{"compound": "orthorhombic TiNiSi", "system": "+3% uniaxial deformation along [010]", "method": "DFT (PBE)", "longest Si bond length in the first coordination shell [Å]": 2.667, "average transverse strain [%]": -0.860}
{"compound": "orthorhombic hafnium titanium molybdenum silicide (Hf2TiMoSi4)", "space_group": "Pmmm", "system": "under an applied pressure of 6 GPa", "method": "DFT (PBE)", "longest Si bond length in the first coordination shell [Å]": 2.998, "relative change in volume ΔV/V_0 [%]": -4.060}
{"compound": "monoclinic zirconium titanium silicide (ZrTiSi2)", "space_group": "P21/m", "system": "under biaxial strain of +1.6% in the (001) plane", "method": "DFT (PBE)", "longest Si bond length in the first coordination shell [Å]": 2.888, "relative change in the (001) interplanar spacing [%]": -1.293}
{"compound": "monoclinic ZrTiGe2Si2", "space_group": "C2", "system": "under biaxial strain of +2% in the (001) plane", "method": "DFT (r2SCAN)", "longest Si bond length in the first coordination shell [Å]": 3.404, "relative change in the (001) interplanar spacing [%]": -0.761}
{"compound": "orthorhombic Si2GeSn", "space_group": "Pmma", "system": "+1.6% uniaxial deformation along [100]", "method": "DFT (LDA)", "longest Si bond length in the first coordination shell [Å]": 2.420, "average transverse strain [%]": -0.404}
{"compound": "monoclinic iridium platinum nickel silicide (IrPt2NiSi4)", "space_group": "Pm", "system": "under biaxial strain of +1.5% in the (100) plane", "method": "DFT (PBE)", "longest Si bond length in the first coordination shell [Å]": 2.814, "relative change in the (100) interplanar spacing [%]": -1.041}
{"compound": "TaTi3Si4", "space_group": "Pmmm", "system": "-1% uniaxial strain along [001]", "method": "DFT (PBEsol)", "longest Si bond length in the first coordination shell [Å]": 2.888, "average transverse strain [%]": 0.458}
{"compound": "orthorhombic SnSi4Ge5", "space_group": "Imm2", "system": "under biaxial strain of -2% in the (001) plane", "method": "DFT (r2SCAN)", "longest Si bond length in the first coordination shell [Å]": 2.406, "relative change in the (001) interplanar spacing [%]": 1.440}
{"compound": "monoclinic PdPt3Ge2Si2", "space_group": "Pm", "system": "under biaxial strain of +1.2% in the (001) plane", "method": "DFT (PBE)", "longest Si bond length in the first coordination shell [Å]": 3.014, "relative change in the (001) interplanar spacing [%]": -1.213}
{"compound": "orthorhombic TiGeSi", "space_group": "F222", "method": "DFT (PBE)", "longest Si bond length in the first coordination shell [Å]": 2.846}
{"compound": "monoclinic Si2GeN4", "space_group": "P21/m", "system": "under biaxial strain of -1.2% in the (100) plane", "method": "DFT (PBEsol)", "longest Si bond length in the first coordination shell [Å]": 1.741, "relative change in the (100) interplanar spacing [%]": 0.922}
{"compound": "IrPt3Ni4Si8", "space_group": "Pm", "system": "+1.6% uniaxial strain along [100]", "method": "DFT (PBEsol)", "longest Si bond length in the first coordination shell [Å]": 2.860, "average transverse strain [%]": -0.460}
{"compound": "FeB-type TiSi", "space_group": "Pnma", "system": "at 5 GPa", "method": "DFT (PBEsol)", "longest Si bond length in the first coordination shell [Å]": 2.712, "relative change in volume ΔV/V_0 [%]": -2.989}
{"compound": "monoclinic titanium tantalum niobium silicide (Ti2TaNbSi8)", "space_group": "Cm", "system": "+1% uniaxial deformation along [001]", "method": "DFT (PBEsol)", "longest Si bond length in the first coordination shell [Å]": 2.795, "average transverse strain [%]": -0.208}
{"compound": "orthorhombic terbium nickel silicide (TbNi4Si)", "space_group": "Cmmm", "system": "under biaxial strain of -0.5% in the (001) plane", "method": "DFT (PBE)", "longest Si bond length in the first coordination shell [Å]": 2.394, "relative change in the (001) interplanar spacing [%]": 0.365}
{"compound": "monoclinic Ti8Si5Ge3", "space_group": "Pm", "system": "under biaxial strain of +1% in the (001) plane", "method": "DFT (PBEsol)", "longest Si bond length in the first coordination shell [Å]": 3.067, "relative change in the (001) interplanar spacing [%]": -1.466}
{"compound": "orthorhombic TiTaGe2Si2", "space_group": "F222", "system": "-1.5% uniaxial deformation along [100]", "method": "DFT (r2SCAN)", "longest Si bond length in the first coordination shell [Å]": 3.323, "average transverse strain [%]": 0.242}
{"compound": "W3MoSi8", "space_group": "C2/m", "system": "+1.5% biaxial strain in the (010) plane", "method": "DFT (PBEsol)", "longest Si bond length in the first coordination shell [Å]": 2.667, "relative change in the (010) interplanar spacing [%]": -0.500}
{"compound": "Li8SiGeO8", "space_group": "Amm2", "method": "DFT (PBEsol)", "longest Si bond length in the first coordination shell [Å]": 1.665}
{"compound": "orthorhombic W4GeSi7", "space_group": "Amm2", "method": "DFT (r2SCAN)", "longest Si bond length in the first coordination shell [Å]": 2.668}
{"compound": "orthorhombic zirconium molybdenum ruthenium silicide (Zr2MoRu3Si3)", "space_group": "Amm2", "system": "-2% uniaxial deformation along [100]", "method": "DFT (r2SCAN)", "longest Si bond length in the first coordination shell [Å]": 2.791, "average transverse strain [%]": 0.762}
{"compound": "VPt2Si3", "space_group": "Pmc21", "system": "+2% biaxial strain in the (001) plane", "method": "DFT (r2SCAN)", "longest Si bond length in the first coordination shell [Å]": 3.035, "relative change in the (001) interplanar spacing [%]": -1.201}
{"compound": "monoclinic SiSn", "space_group": "Cm", "system": "under biaxial strain of +1% in the (100) plane", "method": "DFT (PBEsol)", "longest Si bond length in the first coordination shell [Å]": 2.716, "relative change in the (100) interplanar spacing [%]": -0.478}
{"compound": "orthorhombic barium hafnium indium silicide (BaHfInSi2)", "space_group": "Cmmm", "system": "under an applied pressure of 1.5 GPa", "method": "DFT (PBE)", "longest Si bond length in the first coordination shell [Å]": 2.806, "relative change in volume ΔV/V_0 [%]": -2.559}
{"compound": "orthorhombic hafnium platinum silicide (HfPtSi2)", "space_group": "Pmn21", "system": "under biaxial strain of -3% in the (100) plane", "method": "DFT (PBE)", "longest Si bond length in the first coordination shell [Å]": 2.837, "relative change in the (100) interplanar spacing [%]": 3.600}
{"compound": "NbTiSi4", "space_group": "C2/m", "system": "+1.5% biaxial strain in the (001) plane", "method": "DFT (r2SCAN)", "longest Si bond length in the first coordination shell [Å]": 2.894, "relative change in the (001) interplanar spacing [%]": -0.921}
{"compound": "monoclinic cobalt palladium silicide (CoPdSi2)", "space_group": "P21", "system": "under biaxial strain of +1% in the (100) plane", "method": "DFT (PBEsol)", "longest Si bond length in the first coordination shell [Å]": 2.994, "relative change in the (100) interplanar spacing [%]": -1.152}
{"compound": "monoclinic Na2ZnSiO4", "space_group": "Pc", "system": "under biaxial strain of -1.2% in the (001) plane", "method": "DFT (r2SCAN)", "longest Si bond length in the first coordination shell [Å]": 1.642, "relative change in the (001) interplanar spacing [%]": 1.373}
{"compound": "Ge2SiC", "space_group": "Pmm2", "method": "DFT (PBEsol)", "longest Si bond length in the first coordination shell [Å]": 2.343}
{"compound": "orthorhombic Si2N2O", "space_group": "Cmc21", "system": "+3% uniaxial deformation along [010]", "method": "DFT (PBE)", "longest Si bond length in the first coordination shell [Å]": 1.755, "average transverse strain [%]": -0.555}
{"compound": "GeSi5N8", "space_group": "Pm", "system": "-1.6% uniaxial strain along [100]", "method": "DFT (PBE)", "longest Si bond length in the first coordination shell [Å]": 1.769, "average transverse strain [%]": 0.435}
{"compound": "kyanite (Al2SiO5)", "space_group": "P-1", "system": "+3% uniaxial strain along [001]", "method": "DFT (r2SCAN)", "longest Si bond length in the first coordination shell [Å]": 1.654, "average transverse strain [%]": -0.666}